First-principles data

HSE06 run on Fe2Co3Ni4 [C2/m] finished: density of states within about 0.4 eV of the Fermi level = 0.292 states/eV per atom, spin polarisation near the Fermi level = -34.40 %, largest spin moment on one atom = 3.273 μB